At the LAK on r2SCAN geometries level, an O atom (bonded to 3 Ga; 2.73 Å from the defect) at an O vacancy (charge 0; the missing O was bonded to 3 Ga; nearest metals Ga at 1.4 Å, Ga at 1.5 Å, Ga at 2.3 Å, Ga at 3.3 Å and Ga at 3.3 Å) in amorphous form of Ga₂O₃ (remark: such values missed their lab check; a learned potential made the glass) shows a ¹⁷O NMR quadrupolar coupling parameter C_Q of 6.03 MHz. According to r2SCAN with semicore states, an O atom (bonded to 3 In and 1 Ga at 1.89 to 2.33 Å) in amorphous InGaO_x (In/Ga = 1/5) (sample 7, generated by quenching, no defect introduced) (remark: such values missed their lab check; a learned potential made the glass) has a ¹⁷O NMR quadrupolar coupling parameter C_Q of -2.19 MHz. At the HSE06 on r2SCAN geometries level, an O atom (bonded to 2 Ga and 1 Zn; 3.79 Å from the defect) at interstitial H (charge -1; as H on metal; nearest metals Zn at 1.6 Å, Zn at 1.7 Å, Ga at 2.8 Å, Ga at 3.3 Å and Zn at 3.4 Å) in amorphous GaZnO_x (Ga/Zn = 1/1) (remark: such values missed their lab check; a learned potential made the glass; usually not the lowest form at this charge; includes a lasting rearrangement of the glass) shows a ¹⁷O NMR quadrupolar coupling parameter C_Q of 6.57 MHz. At the r2SCAN with semicore states level, an O atom (bonded to 2 In and 2 Ga at 1.90 to 2.54 Å) in amorphous phase of In-Ga-Zn-O with 3:2:1 cation stoichiometry (sample 7, generated by quenching, no defect introduced) (remark: such values missed their lab check; a learned potential made the glass) shows a ¹⁷O NMR quadrupolar coupling parameter C_Q of -2.89 MHz. At the r²SCAN level, an O atom (bonded to 4 In; 3.55 Å from the defect) at an O vacancy (charge +2; the missing O was bonded to 3 In and 1 Zn; nearest metals In at 2.2 Å, In at 2.3 Å, Zn at 2.7 Å, In at 2.7 Å and In at 3.4 Å) in amorphous InZnO_x (In/Zn = 5/1) (remark: such values missed their lab check; a learned potential made the glass; the sign means little, as η is near 1) shows a ¹⁷O NMR quadrupolar coupling parameter C_Q of 0.80 MHz and a quadrupole asymmetry parameter η of 0.97. According to LAK on r2SCAN geometries, an O atom (bonded to 3 Ga at 1.82 to 2.19 Å) in amorphous GaZnO_x (Ga/Zn = 2/1) (sample 4, generated by quenching, no defect introduced) (remark: such values missed their lab check; a learned potential made the glass) has a ¹⁷O NMR quadrupolar coupling parameter C_Q of 5.29 MHz. At the LAK on r2SCAN geometries level, an O atom (bonded to 4 Zn at 1.95 to 2.02 Å) in amorphous In-Zn oxide (In:Zn = 1:2) (defect-free, quenched sample 4) (remark: such values missed their lab check; a learned potential made the glass) shows a ¹⁷O NMR quadrupolar coupling parameter C_Q of -2.39 MHz. According to HSE06 on r2SCAN geometries, an O atom (bonded to 4 In; 2.99 Å from the defect) at interstitial H (charge -1; as a hydroxyl; nearest metals In at 2.4 Å, In at 2.7 Å, In at 2.7 Å, In at 2.8 Å and Zn at 2.8 Å) in amorphous InZnO_x (In/Zn = 2/1) (remark: such values missed their lab check; a learned potential made the glass; the structure isn't a minimum in HSE06; it may ionize in a larger cell; metals trap two of the electrons, and in HSE06 such forms are almost never as stable as charge +1) has a ¹⁷O NMR quadrupolar coupling parameter C_Q of -1.01 MHz. According to HSE06 on r2SCAN geometries, an O atom (bonded to 1 In and 2 Ga; 3.44 Å from the defect) at an O vacancy (charge 0; the missing O was bonded to 2 In and 1 Ga; nearest metals In at 1.6 Å, Ga at 1.8 Å, In at 2.7 Å, Ga at 3.0 Å and Ga at 3.3 Å) in amorphous InGaO_x (In/Ga = 1/2) (remark: such values missed their lab check; a learned potential made the glass) has a ¹⁷O NMR quadrupolar coupling parameter C_Q of 5.77 MHz. At the r²SCAN level, an O atom (bonded to 1 In and 2 Ga; to 1 In, 2 Ga and 1 Zn without the defect; 2.75 Å from the defect) at interstitial H (charge +1; as a hydroxyl; nearest metals Ga at 2.3 Å, Ga at 2.6 Å, In at 2.8 Å, Zn at 2.9 Å and In at 3.0 Å) in a-InGaZnO₄ (cooling rate 3 K/ps) (remark: such values missed their lab check; a learned potential made the glass; includes a lasting rearrangement of the glass; the sign means little, as η is near 1) shows a ¹⁷O NMR quadrupolar coupling parameter C_Q of 4.37 MHz and a quadrupole asymmetry parameter η of 0.91. At the HSE06 on r2SCAN geometries level, an O atom (bonded to 3 Ga; 2.73 Å from the defect) at an O vacancy (charge +2; the missing O was bonded to 3 Ga; nearest metals Ga at 1.8 Å, Ga at 1.9 Å, Ga at 2.6 Å, Ga at 3.2 Å and Ga at 3.3 Å) in amorphous Ga-Zn oxide (Ga:Zn = 5:1) (remark: such values missed their lab check; a learned potential made the glass; includes a lasting rearrangement of the glass) shows a ¹⁷O NMR quadrupolar coupling parameter C_Q of 5.75 MHz. At the HSE06 on r2SCAN geometries level, an O atom (of a hydroxyl; neighbours Zn at 1.96 Å (which has 4 O), Zn at 2.02 Å (4 O), Zn at 2.27 Å (4 O); H at 0.990 Å; 0.99 Å from the defect) at interstitial H (charge +1; as a hydroxyl; nearest metals Zn at 2.3 Å, Zn at 2.5 Å, Ga at 2.6 Å, Zn at 2.8 Å and Ga at 2.9 Å) in amorphous Ga-Zn oxide (Ga:Zn = 1:2) (remark: such values missed their lab check; a learned potential made the glass; includes a lasting rearrangement of the glass) shows a ¹⁷O NMR quadrupolar coupling parameter C_Q of -4.27 MHz and a quadrupole asymmetry parameter η of 0.23. At the LAK on r2SCAN geometries level, an O atom (bonded to 2 In and 1 Ga at 1.84 to 2.17 Å) in amorphous InGaO_x (In/Ga = 2/1) (sample 7, generated by quenching, no defect introduced) (remark: such values missed their lab check; a learned potential made the glass) shows a ¹⁷O NMR quadrupolar coupling parameter C_Q of 4.65 MHz. At the r2SCAN with semicore states level, an O atom (bonded to 2 In and 1 Ga at 1.86 to 2.15 Å) in amorphous phase of In-Ga-Zn-O with 2:3:1 cation stoichiometry (sample 6, generated by quenching, no defect introduced) (remark: such values missed their lab check; a learned potential made the glass) shows a ¹⁷O NMR quadrupolar coupling parameter C_Q of 4.70 MHz. At the HSE06 on r2SCAN geometries level, an O atom (bonded to 2 In and 2 Zn; 2.72 Å from the defect) at interstitial H (charge -1; as H on metal; nearest metals Zn at 1.5 Å, Zn at 1.8 Å, Zn at 1.9 Å, Zn at 2.9 Å and Zn at 3.4 Å) in amorphous phase of In-Ga-Zn-O with 2:1:3 cation stoichiometry (remark: such values missed their lab check; a learned potential made the glass; usually not the lowest form at this charge; includes a lasting rearrangement of the glass) shows a ¹⁷O NMR quadrupolar coupling parameter C_Q of -1.99 MHz. At the r²SCAN level, an O atom (bonded to 1 In and 2 Ga; 3.32 Å from the defect) at an O vacancy (charge +2; the missing O was bonded to 2 In and 1 Ga; nearest metals In at 1.9 Å, In at 2.3 Å, Ga at 2.6 Å, Ga at 3.1 Å and In at 3.2 Å) in amorphous InGaO_x (In/Ga = 1/1) (remark: such values missed their lab check; a learned potential made the glass) shows a ¹⁷O NMR quadrupolar coupling parameter C_Q of 5.86 MHz and a quadrupole asymmetry parameter η of 0.19. According to LAK on r2SCAN geometries, an O atom (bonded to 2 In and 1 Zn; 2.96 Å from the defect) at an O vacancy holding one H (charge -1; as H on metal; the missing O was bonded to 2 In and 2 Zn; nearest metals In at 1.6 Å, In at 2.0 Å, Zn at 2.1 Å, Zn at 3.2 Å and Zn at 3.5 Å) in amorphous phase of In-Ga-Zn-O with 5:1:3 cation stoichiometry (remark: such values missed their lab check; a learned potential made the glass; metals trap two of the electrons, and in HSE06 such forms are almost never as stable as charge +1; the sign means little, as η is near 1) has a ¹⁷O NMR quadrupolar coupling parameter C_Q of -2.93 MHz. At the HSE06 on r2SCAN geometries level, an O atom (bonded to 4 Zn; 3.93 Å from the defect) at interstitial H (charge +1; as a hydroxyl; nearest metals Zn at 2.4 Å, Ga at 2.5 Å, Zn at 2.6 Å, Ga at 2.6 Å and Zn at 2.8 Å) in amorphous Ga-Zn oxide (Ga:Zn = 1:5) (remark: such values missed their lab check; a learned potential made the glass) shows a ¹⁷O NMR quadrupolar coupling parameter C_Q of 1.85 MHz. According to r²SCAN, an O atom (bonded to 1 In, 1 Ga and 1 Zn; 3.05 Å from the defect) at an O vacancy with one H 2.9 Å away (charge -1; as H on metal; the missing O was bonded to 1 Ga and 3 Zn; the metals nearest to the vacant site are Zn at 1.7 Å, Ga at 1.7 Å, Zn at 1.7 Å, Zn at 2.6 Å and Zn at 2.9 Å) in amorphous In-Ga-Zn oxide (In:Ga:Zn = 1:3:6) (remark: such values missed their lab check; a learned potential made the glass; metals trap two of the electrons, and in HSE06 such forms are almost never as stable as charge +1) has a ¹⁷O NMR quadrupolar coupling parameter C_Q of 5.76 MHz and a quadrupole asymmetry parameter η of 0.63. According to LAK on r2SCAN geometries, an O atom (bonded to 1 In and 3 Zn; 3.16 Å from the defect) at an O vacancy (charge +2; the missing O was bonded to 4 Zn; nearest metals Zn at 2.1 Å, Zn at 2.4 Å, Zn at 2.5 Å, Zn at 3.1 Å and Zn at 3.2 Å) in amorphous InZnO_x (In/Zn = 1/5) (remark: such values missed their lab check; a learned potential made the glass; includes a lasting rearrangement of the glass) has a ¹⁷O NMR quadrupolar coupling parameter C_Q of 4.45 MHz. According to LAK on r2SCAN geometries, an O atom (bonded to 1 In, 1 Ga and 1 Zn; 3.08 Å from the defect) at interstitial H (charge -1; as a hydroxyl; nearest metals Zn at 2.4 Å, Zn at 2.4 Å, Zn at 2.5 Å, Zn at 2.8 Å and In at 2.9 Å) in amorphous In-Ga-Zn oxide (In:Ga:Zn = 1:1:2) (remark: such values missed their lab check; a learned potential made the glass; it may ionize in a larger cell; metals trap two of the electrons, and in HSE06 such forms are almost never as stable as charge +1; includes a lasting rearrangement of the glass) has a ¹⁷O NMR quadrupolar coupling parameter C_Q of 4.59 MHz. According to r2SCAN with semicore states, an O atom (bonded to 1 In, 1 Ga and 1 Zn at 1.83 to 2.09 Å) in amorphous phase of In-Ga-Zn-O with 1:4:1 cation stoichiometry (sample 5, generated by quenching, no defect introduced) (remark: such values missed their lab check; a learned potential made the glass) has a ¹⁷O NMR quadrupolar coupling parameter C_Q of 5.19 MHz. At the HSE06 on r2SCAN geometries level, an O atom (bonded to 1 In and 3 Zn; 2.69 Å from the defect) at an O vacancy (charge +2; the missing O was bonded to 3 In and 2 Zn; nearest metals In at 2.3 Å, Zn at 2.5 Å, In at 2.5 Å, Zn at 2.5 Å and In at 2.6 Å) in amorphous phase of In-Ga-Zn-O with 4:1:1 cation stoichiometry (remark: such values missed their lab check; a learned potential made the glass; includes a lasting rearrangement of the glass) shows a ¹⁷O NMR quadrupolar coupling parameter C_Q of 2.94 MHz. At the r2SCAN with semicore states level, an O atom (bonded to 2 In and 2 Ga at 1.90 to 2.62 Å) in amorphous phase of In-Ga-Zn-O with 3:1:1 cation stoichiometry (sample 7, generated by quenching, no defect introduced) (remark: such values missed their lab check; a learned potential made the glass) shows a ¹⁷O NMR quadrupolar coupling parameter C_Q of 4.80 MHz.